Calculated properties

- diffusion of the interstitial C along the coincidence interface of RuAl(110) with Ti(0001), commensurate 10:18 supercell, rotated 5.3°, with Ti strained -2.2%/-4.2%: PBEsol (remark: the same calculation in r2SCAN missed its lab check; an idealized interface; the defect probably lies lower away from the interface) segregation energy from the same defect in bulk RuAl (negative if bound) -1.65 eV
- HCOOH* → CHOH* + O* on Ir(111) with 1.9 hfac ligands per nm² preadsorbed, 1.61 nm² cell, hfac: hexafluoroacetylacetonate: harmonic transition-state theory on optB88-vdW//rev-vdW-DF2 (remark: the same calculation in rev-vdW-DF2 missed its lab check on clean surfaces' barriers) log10 of the forward rate constant in s⁻¹ (200 °C) 1.3, log10 of the forward rate constant in s⁻¹ (300 °C) 3.1, log10 of the forward rate constant in s⁻¹ (400 °C) 4.3, log10 of the backward rate constant in s⁻¹ (300 °C, per site at unit coverages) 6.7
- single-layer WSe₂ with an amorphous HfO₂ overlayer, O atom (bonded to 4 Hf at 2.13 to 2.35 Å; 2.1 Å from the defect's centre; 6.3 Å into the amorphous HfO2 from the interface) at an O vacancy (charge +2; 4.2 Å into the amorphous HfO2 from the interface) in a stack: HSE06 ΔSCF on HSE06+D3(BJ) geometries (remark: atoms' shifts narrowly missed their lab check; one small model of the interface; atoms move off their sites) core-level O 1s binding-energy shift (relative to the mean line inside the amorphous HfO2 without the defect) 0.55 eV
- single B atom on a pristine freestanding 1H-WS₂ monolayer: HSE06-D3(BJ) on r2SCAN+rVV10 geometries (remark: r2SCAN+rVV10 missed the one such barrier measured; bonds of the sheet break open; partly strain, at r2SCAN+rVV10's lattice constant) energy relative to the free atom (at the transition state for passing through) -1.82 eV